formula; symmetry; system; functional; N↑ − N↓ summed over all F atoms [electrons]; N↑ − N↓ summed over all Fe atoms [electrons]; N↑ − N↓ summed over all Ga atoms [electrons]; N↑ − N↓ summed over all N atoms [electrons]
wurtzite GaN; P63mc; F on N's site next to Fe on Ga's site, charge +1, spin 2, about Cs symmetry; r2SCAN on HSE06 geometries; 0.00; 3.56; 0.06; 0.38